- ordered Mg0.5Cd1.5InBi in Fmmm, orthorhombic: PBEsol (remark: doubtful: the cell and its end members may not have kept one structure) ΔH_mix relative to Mg2InBi (P4/mmm) and Cd2InBi (P4/mmm) -7.155 meV atom⁻¹